We ran r2SCAN on HSE06 geometries on a nearest-neighbor Ge_Y–O_i pair in cubic yttrium oxide (space group Ia-3) (charge 0, spin 1/2, on the Y site with 6 O at a mean 2.28 Å, about C1 symmetry, nucleus: Y with 7 O at 2.17 to 3.03 Å, 2.17 Å from the atom with the most spin) (remark: this charge is never the stable one; the isotropic part lacks core polarization) and found that its ⁸⁹Y isotropic hyperfine coupling constant is 3.68 MHz and its ⁸⁹Y uniaxial hyperfine constant (A∥ − a_iso)/2 is -0.33 MHz.